Simulation summary

Calculations on Ti₃Rh₆FeCo₂ [C2/m] with BLYP (remark: not the ground state; doubtful: it includes the strain energy of another functional's geometry) yield an energy of mixing from TiRh2Co and TiRh2Fe in the P4/mmm structure of -2.420 meV/atom.